- Si(001)-2x1:H containing one Ge atom in the subsurface position right below the reaction site, reaction H* + H* → H2(g) (recombinative desorption) at neighbouring atoms of two dimers in one row (Si-H and Si-H), surface cell area 2.36 nm²: ωB97M-V//r2SCAN+rVV10 (remark: r2SCAN+rVV10 missed its lab check on barriers) E_act 2.82 eV, backward barrier from the adsorbed products 0.14 eV, energetic span of the reaction path, desorption included (largest rise from any state to a later one) 2.82 eV
- otherwise H-passivated Si(110) surface, reaction SbH3(g) → SbH2* + H* (dissociative adsorption) at two bonded surface atoms (bare Si and bare Si), surface cell area 1.25 nm²: HSE06-D3(BJ)//r2SCAN+rVV10 with a CCSD(T) cluster correction (remark: r2SCAN+rVV10 missed its lab check on barriers) activation barrier from the adsorbed state 0.21 eV, E_TS relative to separated reactants -0.32 eV, activation energy of the reverse reaction 2.56 eV